DFT results

* La2Pd5Zn2 (No. 123): r²SCAN density of states within about 0.4 eV of the Fermi level 0.421 states/eV per atom